According to rev-vdW-DF2, the band of the rock of CH3 bonded to Si (the highest in wavenumber of 3 such; 3 modes per cell) at the reacting site after the step N-H* + SiMe3(NMe2) → N-SiMe3* + HNMe2 on Si(100)-(2×1):H,NH2 (one of each per dimer, NH2 at the same end of every dimer in a row) (in-plane cell area of 1.2 nm²) (remark: the product may have lower forms) has an intensity-weighted centroid of the harmonic frequencies of 830 cm⁻¹.